Calculated properties

[PET-OMat-S+D3(BJ) (machine-learned potential)] MnTe4Zn3 (P-42m), (110) in-plane biaxial strain of -0.8%: average volume per atom = 28.4 Å3/atom
[DFT-r2SCAN] Au2La2OS5 (P1): average volume per atom = 22.8 Å3/atom
[DFT-r2SCAN] ordered Mg0.6Zn0.4S0.6Se0.4 (R3m), at 1 GPa: average volume per atom = 22.4 Å3/atom
[PET-OMAD-S+D3(BJ) (machine-learned potential)] ordered Zr0.5Ti0.5S2 (P-3m1): average volume per atom = 18.6 Å3/atom